MnAl2 (P4/mmm) | LDA | formation energy per atom: -0.19 eV per atom